[revTPSS] MoRu5 (Cmmm), at 3 GPa: average DOS within approximately ±0.2 eV of the Fermi level = 1.065 states/eV per atom
[DFT (PBEsol)] Ir₃Mn₂Zn (P4/mmm) (remark: not the ground state): average DOS within approximately ±0.2 eV of the Fermi level = 0.882 states/eV per atom, spin polarization near the Fermi level = 9.48 %, largest single-site spin moment (m_max) = 0.813 μB
[r2SCAN meta-GGA] TiIrGe (P-6m2): average DOS within approximately ±0.2 eV of the Fermi level = 0.655 states/eV per atom, Fermi-surface average of v_F = 4.306 10⁵ m/s, Hill-averaged shear modulus G_H = 81.44 GPa, Young's modulus (Voigt–Reuss–Hill average) = 216.3 GPa, elastic stiffness c11 = 381.5 GPa, elastic stiffness c12 = 236.6 GPa
[DFT (PBEsol)] FeHfTa₄ (C2/m): average DOS within approximately ±0.2 eV of the Fermi level = 0.971 states/eV per atom, spin polarization near the Fermi level = -2.34 %, largest single-site spin moment (m_max) = 0.483 μB
[TM] AgCu (P2₁/m), -1.5% axial strain in the [001] direction: average DOS within approximately ±0.2 eV of the Fermi level = 0.320 states/eV per atom
[vdW-DF-cx] CuSn (P6/mmm) (remark: doubtful): average DOS within approximately ±0.2 eV of the Fermi level = 0.402 states/eV per atom
[DFT (PBEsol)] Cu₃Ga₂Pt₃ (Pmmm), in the unit cell of Ag₃Cu₃Ga₂: average DOS within approximately ±0.2 eV of the Fermi level = 0.271 states/eV per atom, Hill-averaged shear modulus G_H = 51.83 GPa, Young's modulus (Voigt–Reuss–Hill average) = 138.8 GPa, ν_H = 0.339, polycrystalline longitudinal sound velocity = 3.999 km/s, v_t (polycrystal) = 1.973 km/s
[HSE06 hybrid DFT] Mo₃Ru₅ (P4/mmm) (remark: doubtful): average DOS within approximately ±0.2 eV of the Fermi level = 0.446 states/eV per atom